DFT results

crystal, system, theory, remark, "q (E_VBM ≤ E_F ≤ E_CBM, Si0.75Ge0.25) [e]"
"As_Si associated with H near the HfO2/SiO2/Si0.75Ge0.25(001) interface, Si0.75Ge0.25 strained to Si", "d = 3.1 Å into Si0.75Ge0.25, measured from interface 1 (SiO2 on the upper (001) face of Si0.75Ge0.25)", HSE06, one site in one model; shallow levels aren't counted; the passivant doesn't stay bonded at the defect, 0.00
"SiO2 on strained Si0.75Ge0.25(110), lattice-matched in-plane to Si", "Si dangling bond (backed by three Si, a centre of the Pb family) with added Cl near the interface, 1.0 Å from interface 1 on the Si0.75Ge0.25 side", r2SCAN, one site in one model; shallow levels aren't counted; a lower structure may be missing, 0.00
B on Si's site with added H near the interface of pseudomorphic Si0.75Ge0.25 on Si(001), distance from interface 1 into the Si: 3.4 Å, r2SCAN, one site in one model; shallow levels aren't counted, 0.00